DFT results

## the third transition state in the aqueous cleavage of the Si-N bond of Si(NHSiH3)2F-NHSiH3 (a cluster model of silicon nitride) by NH2OH (by its O), 3 further explicit waters, etchant at 1 mol/L, associative path; at this point: Si-N breaks
ωB97M-V/SMD//B3LYP-D4 results
Si-N Wiberg bond order (bond to the leaving group): 0.15
intrinsic atomic orbital charge on the central Si: 1.84 e
intrinsic atomic orbital charge on the leaving N: -1.00 e

## amorphous In-Zn oxide (In:Zn = 2:1), In atom (bonded to 5 O; 3.00 Å from the defect) at an O vacancy (charge 0; the missing O was bonded to 3 In and 1 Zn; nearest metals In at 1.7 Å, Zn at 1.8 Å, In at 2.2 Å, In at 3.0 Å and In at 3.3 Å)
DFT (r2SCAN) results
remark: such values missed their lab check, which had only other elements; a learned potential made the glass; it may ionize in a larger cell
quadrupole coupling C_Q of ¹¹⁵In: -334 MHz
field-gradient asymmetry η: 0.84

## NO on the bare p(2×2)-reconstructed Ge(100) surface with buckled dimers, intact molecule, surface coverage 0.78 nm^-2
r2SCAN+rVV10 results
shortest bond from adsorbate N to surface Ge: 2.01 Å
largest change in N-O bond length on adsorption: 0.028 Å

## GaN (space group P63mc), wurtzite structure, in compression along [2-1-10], other stresses relaxed
RPBE results
remark: not checked against measurements; in r2SCAN an instability sets in before the peak
ideal compressive strength (first peak of the true stress): 128.5 GPa
engineering compressive strain at the peak stress: 26 %